- Ta2VO6 (C2/m): HSE06 formation energy -2.82 eV per atom
- BaCu2InS4 (I-42m, #121): r2SCAN formation energy -0.95 eV per atom
- U2MoWB8 (Amm2, #38): LDA (remark: doubtful) formation energy -0.50 eV per atom
- TiNbAl (P63/mmc, #194): PBEsol formation energy -0.33 eV per atom
- ZnCdHgS3 (Cc, #9): PBEsol formation energy -0.55 eV per atom
- Ca3Ag2AuPSb2 (Amm2): LDA (remark: doubtful: it includes the strain energy of another functional's geometry) formation energy -0.74 eV per atom
- SrRuSb2 (P4/nmm): PBEsol formation energy -0.53 eV per atom
- MgNi6P4 (P-6m2, #187): HSE06 (remark: doubtful: it includes the strain energy of another functional's geometry) formation energy -0.56 eV per atom
- Zr3TaS8 (R-3m, #166): BEEF-vdW (remark: doubtful: it includes the strain energy of another functional's geometry) formation energy -1.45 eV per atom
- ZrMoGe (Pnma, #62): PET-MAD-S 1.6 (machine-learned potential) formation energy -0.65 eV per atom
- inverse Heusler Mn2CoGa (F-43m): HSE06 (remark: doubtful: it includes the strain energy of another functional's geometry) formation energy 0.17 eV per atom
- BaLa4 (I4/mmm): PBEsol formation energy 0.06 eV per atom
- Na2GeS3 (P21/c): MACE-MPA-0+D3(BJ) (machine-learned potential) formation energy -0.96 eV per atom
- WP4 (C2/c, #15): HSE06 (remark: doubtful: it includes the strain energy of another functional's geometry) formation energy -0.31 eV per atom
- KZnSb (P63/mmc, #194): PET-OMat-S (machine-learned potential) formation energy -0.39 eV per atom
- Fe2Co2Ni (R3m, #160): MACE-MPA-0 (machine-learned potential) formation energy 0.05 eV per atom